Calculated properties

- CdSeTe2Zn2 [#119], neutral Zn on the Cd site (Zn_Cd), 30-atom supercell: DFT-HSE06 theoretical widest gap near the Fermi level 1.728 eV, theoretical gap between filled and empty levels 1.728 eV
- As2Sb2Te2Se [P21/m]: r²SCAN+rVV10 energy of mixing from As2Sb2Te3 and As2Sb2Se3 in the R-3m structure 13.56 meV/atom